clean tungsten (110) surface, reaction HfCp(NMe2)3 → C11H22HfN3* + H* (by C-H scission; HfCp(NMe2)3 = (cyclopentadienyl)tris(dimethylamido)hafnium) at a full inhibitor layer of 1,3-dimethylimidazol-2-ylidene (bound by IMe → C5H7N2* + ½ H2; 3.4 per nm²), less one molecule per cell,, A = 1.48 nm² per cell by r2SCAN+rVV10 → Bader charge of the reacting W atom at the transition state 0.24 e, Bader charge of the reacting C atom at the transition state -0.41 e, Bader charge of the reacting H atom at the transition state -0.15 e